First-principles data

We ran DD-PBE0 on an H2O impurity (one molecule, intact or as two OH) in underdense amorphous InGaZnO4 (5.53 g/cm³) (at a site beside a void where it rests at charge 0 as two hydroxyls, with O bonded to In at 2.11 Å, In at 2.16 Å, and O bonded to Ga at 1.89 Å, Zn at 2.02 Å) (remark: a learned potential made the glass; not checked against measurements, and a related check on crystals missed; one site in one model) and found that its E_2OH − E_molecule is -0.85 eV.
We ran HSE06 (relaxed in HSE06) on one added water molecule (whole or as two hydroxyls) in amorphous In-Ga-Zn oxide (In:Ga:Zn = 10:1:1) (at a site beside a void where it rests at charge 0 as two hydroxyls, with O bonded to Zn at 2.11 Å, In at 2.16 Å, In at 2.26 Å, and O bonded to Zn at 2.10 Å, In at 2.14 Å, In at 2.39 Å) (remark: a learned potential made the glass; not checked against measurements, and a related check on crystals missed; one site in one model; includes a lasting rearrangement of the glass) and found that its E_2OH − E_molecule is -0.97 eV.